Simulation summary

Formula & Case & Method & Remark & Result \\
\hline
bond scission of adsorbed CHOH that gives HCO* and H* on molybdenum (321) & - & rev-vdW-DF2 & this method missed its lab check & E_TS − E_IS, with the adsorbed reactant as initial state 0.43 eV \\
reaction Ru(cymene)* → Ru(cyclo[C(C(CH3)2)CHCHC(CH3)CHCH])* + H* on Ru(0001) & cymene: p-cymene & rev-vdW-DF2 & this method missed its lab check & E_TS − E_IS, with the adsorbed reactant as initial state 0.93 eV \\
bond scission of adsorbed C2H6 that gives C2H5* and H* on rhodium (111) & - & RPBE//rev-vdW-DF2 & the reactant is unbound in this method, so this means little & E_TS − E_IS, with the adsorbed reactant as initial state 0.85 eV \\
the reaction PH3* → PH2* + H* on Ir(111) & - & rev-vdW-DF2 & this method missed its lab check; the saddle is mainly another motion than the bond's breaking & E_TS − E_IS, with the adsorbed reactant as initial state 0.29 eV; apparent activation energy relative to the gas-phase reactant -1.62 eV \\
the reaction MoO2Cl* → MoOCl* + O* on Si-terminated hexagonal MoSi2(10-11) & - & optB88-vdW//rev-vdW-DF2 & the same calculation in rev-vdW-DF2 missed its lab check; only an estimate, as no saddle converged & E_TS − E_IS, with the adsorbed reactant as initial state 0.66 eV \\
reaction Ti(CH3NCH2)(N(CH3)2)Cl2* → Ti(N(CH3)2)Cl2* + CH3NCH2* on Si-terminated C54-TiSi2(111) & - & r²SCAN+rVV10//rev-vdW-DF2 & the same calculation in rev-vdW-DF2 missed its lab check; only an estimate, as no saddle converged & E_TS − E_IS, with the adsorbed reactant as initial state 0.89 eV \\